We ran transition-state theory on HSE06-D3(BJ)//r2SCAN+rVV10 on the reaction O-H* + MoCl5 → O-MoCl4* + HCl at a full inhibitor layer of 1,3-diisopropylimidazol-2-ylidene (bound by IiPr + H* → C9H17N2*; 0.7 per nm²) on non-crystalline SiO₂ with 4.1 surface OH groups per square nanometer (1.45 nm² cell, gas at 10 Pa) (remark: not checked against measurements; an unconfirmed saddle; one patch of a glass that a learned potential made; the slab has a lower form; with estimated vibrations) and found that its Arrhenius activation energy of the reaction from the adsorbed state (400 °C) is 1.99 eV, its log10 of the rate constant of the reaction from the adsorbed state in s⁻¹ (400 °C) is -1.7, its log10 of the reverse rate constant in s⁻¹ (400 °C) is 2.2 and its log10 of the reaction probability per collision (400 °C) is -3.1.
When the reaction Ru(tmm)(CO)3 → Ru(tmm)(CO)2* + CO (Ru(tmm)(CO)3 = tricarbonyl(trimethylenemethane)ruthenium) at a full inhibitor layer of benzotriazole (bound by benzotriazole + NH2* → C6H4N3* + NH3; 3.4 per nm²), less one molecule per cell, on a-Si₃N₄ with 4.3 NH₂/nm² and 4.3 NH/nm² (1.16 nm² cell, gas at 10 Pa) is calculated with transition-state theory on HSE06-D3(BJ)//r2SCAN+rVV10 (remark: not checked against measurements; an unconfirmed saddle; its edge-sharing tetrahedra may be unusually reactive; one patch of a glass that a learned potential made; the slab has a lower form; with estimated vibrations), the Arrhenius activation energy of the reaction from the adsorbed state (250 °C) is 1.95 eV, the log10 of the rate constant of the reaction from the adsorbed state in s⁻¹ (250 °C) is -5.4, the log10 of the reverse rate constant in s⁻¹ (250 °C) is 5.1 and the log10 of the reaction probability per collision (250 °C) is -16.8.
We ran transition-state theory on optB88-vdW//r2SCAN+rVV10 on the reaction HfI4 → HfI3* + I* at a full inhibitor layer of trimethoxy(propyl)silane (bound by Si(nPr)(OMe)3 → SiC5H13O2* + CH2O* + ½ H2; 2.0 per nm²) on clean W(110) surface (1.48 nm² cell, gas at 10 Pa) (remark: not checked against measurements; from a constrained structure, not a true saddle; the inhibitors move aside, over an unknown barrier; with estimated vibrations) and found that its Arrhenius activation energy of the reaction from the adsorbed state (250 °C) is 0.56 eV, its log10 of the rate constant of the reaction from the adsorbed state in s⁻¹ (250 °C) is 6.7, its log10 of the reverse rate constant in s⁻¹ (250 °C) is 4.6 and its log10 of the forward rate per site in s⁻¹, ignoring the reverse reaction (250 °C) is 0.6.
We ran transition-state theory on rev-vdW-DF2//r2SCAN+rVV10 on the reaction Ru(tmm)(CO)3 → C7H5O3Ru* + H* (by C-H scission; Ru(tmm)(CO)3 = tricarbonyl(trimethylenemethane)ruthenium) at a full inhibitor layer of ethanethiol (bound by EtSH → C2H5S* + ½ H2; 6.3 per nm²), less one molecule per cell, on bare Ru(0001) (1.57 nm² cell, gas at 10 Pa) (remark: not checked against measurements; an unconfirmed saddle; the inhibitors move aside, over an unknown barrier; with estimated vibrations) and found that its Arrhenius activation energy of the reaction from the adsorbed state (250 °C) is 2.08 eV, its log10 of the rate constant of the reaction from the adsorbed state in s⁻¹ (250 °C) is -7.6, its log10 of the reverse rate constant in s⁻¹ (250 °C) is 2.1 and its log10 of the reaction probability per collision (250 °C) is -22.5.
We ran transition-state theory on r2SCAN+rVV10 on the reaction MoCl5 → MoCl4* + Cl* at a full inhibitor layer of 1-hexyne (bound by BuCCH → C6H9* + ½ H2; 5.6 per nm²) on bare TiN(100) slab (1.78 nm² cell, gas at 10 Pa) (remark: not checked against measurements; from a constrained structure, not a true saddle; the adsorbed precursor is ionized, so this holds only at about one per cell; the inhibitors move aside, over an unknown barrier; the rate leaves out the wait in a deeper state, so may be far too fast; the top may be a constrained point on the way into the layer; with estimated vibrations) and found that its Arrhenius activation energy of the reaction from the adsorbed state (400 °C) is 0.86 eV, its log10 of the prefactor of the reaction from the adsorbed state in s⁻¹ (400 °C) is 12.2 and its log10 of the rate constant of the reaction from the adsorbed state in s⁻¹ (400 °C) is 5.7.
When the reaction [C2H5S]* + HfCl4 → Cl* + [C2H5S]HfCl3 at a full inhibitor layer of ethanethiol (bound by EtSH → C2H5S* + ½ H2; 6.1 per nm²) on clean Cu(111) surface (1.48 nm² cell, gas at 10 Pa) is calculated with transition-state theory on rev-vdW-DF2//r2SCAN+rVV10 (remark: not checked against measurements; a lower path may exist; from a constrained structure, not a true saddle; the top may be a constrained point on the way into the layer; with estimated vibrations), the Arrhenius activation energy of the reaction from the adsorbed state (250 °C) is 1.31 eV, the log10 of the rate constant of the reaction from the adsorbed state in s⁻¹ (250 °C) is 0.1, the log10 of the reverse rate constant in s⁻¹ (250 °C) is 12.0 and the log10 of the reaction probability per collision (250 °C) is -14.9.
We ran transition-state theory on HSE06-D3(BJ)//r2SCAN+rVV10 on the reaction MoO2Cl2 → MoO2Cl* + Cl* at a full inhibitor layer of (dimethylamino)trimethylsilane (bound by SiMe3(NMe2) → SiC4H12N* + CH3*; 0.9 per nm²) on bare amorphous Al2O3 (1.11 nm² cell, gas at 10 Pa) (remark: not checked against measurements; one patch of a glass that a learned potential made; with estimated vibrations) and found that its Arrhenius activation energy of the reaction from the adsorbed state (400 °C) is 1.32 eV, its log10 of the rate constant of the reaction from the adsorbed state in s⁻¹ (400 °C) is 3.3, its log10 of the reverse rate constant in s⁻¹ (400 °C) is 6.2 and its log10 of the forward rate per site in s⁻¹, ignoring the reverse reaction (400 °C) is 0.1.
When the reaction [C4H9S]* + MoO2Cl2 → Cl* + [C4H9S]MoO2Cl at a full inhibitor layer of butanethiol (bound by BuSH + OH* → C4H9S* + H2O; 3.3 per nm²), less one molecule per cell, on non-crystalline HfO₂ with 6.7 surface OH groups per square nanometer (1.19 nm² cell, gas at 10 Pa) is calculated with transition-state theory on ωB97M-V//r2SCAN+rVV10 (remark: not checked against measurements; from a constrained structure, not a true saddle; one patch of a glass that a learned potential made; the constraint may raise the top; with estimated vibrations), the Arrhenius activation energy of the reaction from the adsorbed state (400 °C) is 0.41 eV, the log10 of the rate constant of the reaction from the adsorbed state in s⁻¹ (400 °C) is 10.1, the log10 of the reverse rate constant in s⁻¹ (400 °C) is 11.8 and the log10 of the reaction probability per collision (400 °C) is -0.3.